MnGa2O4 (#82), Al_Ga defect (site 2 of 2), 1 in every 10 substituted; PBEsol; net spin magnetic moment per cell 25 μB; maximum local spin moment 4.094 μB
ScIn2Ga3N6 (#156), Pb_Ga defect (site 2 of 3), 16.7% Pb doping; LDA (remark: doubtful); net spin magnetic moment per cell 0.466 μB; maximum local spin moment 0.121 μB
2H delafossite AgAlO2, Se_Ag defect, 1 in every 8 substituted; r2SCAN (remark: doubtful); net spin magnetic moment per cell 0.125 μB; maximum local spin moment 0.028 μB
stibnite Sb2S3, substitutional vanadium on the Sb site (3-fold site), 12.5% V doping; r2SCAN+rVV10; net spin magnetic moment per cell 2 μB; maximum local spin moment 1.862 μB
double perovskite Sr2AlTaO6 (Fm-3m), H substituting for O, 1 in 24; r2SCAN; net spin magnetic moment per cell 1 μB; maximum local spin moment 0.530 μB
LiCaN (P42/mmc), neutral Ca vacancy, 24-atom cell; HSE06 (remark: doubtful); net spin magnetic moment per cell 2 μB
Ag3MnP2O8 (#2), neutral Mn_P defect, 42-atom simulation cell; r2SCAN; net spin magnetic moment per cell 14 μB; maximum local spin moment 3.492 μB
chalcopyrite CuInS2 (#122), Te_In defect, 1 in every 8 substituted; r2SCAN+rVV10 (remark: doubtful); net spin magnetic moment per cell 0.333 μB; maximum local spin moment 0.073 μB
Ba3SrTa2O9 (P-3m1), Ge substituting for Ta, 1 in 4; r2SCAN; net spin magnetic moment per cell 1 μB; maximum local spin moment 0.245 μB
Al3As2Sb (P63mc), neutral Sb vacancy, 48-atom cell; TPSS (remark: doubtful: the moment doesn't fit the electron count, so bands are partly filled on this k-mesh); net spin magnetic moment per cell 0.778 μB; maximum local spin moment 0.056 μB
Zn4Se3Te (#25), Sb_Te defect, 1 in every 4 substituted; PBE0 (remark: doubtful); net spin magnetic moment per cell 0.500 μB; maximum local spin moment 0.178 μB
ZnTa2N4 (#227), neutral V_Ta defect, 28-atom simulation cell; PBEsol; net spin magnetic moment per cell 0.986 μB; maximum local spin moment 0.160 μB